AgScSe2 (space group I41/amd), -2% uniaxial strain along [110] | MACE-MPA-0 (machine-learned potential) | volume per atom 22.7 Å3/atom
ordered AlP0.5As0.5 (space group P3m1), uniaxial strain ε = +1% along [0001] | DFT (PBE) | m_h* (harmonic average over directions) 0.362 m_0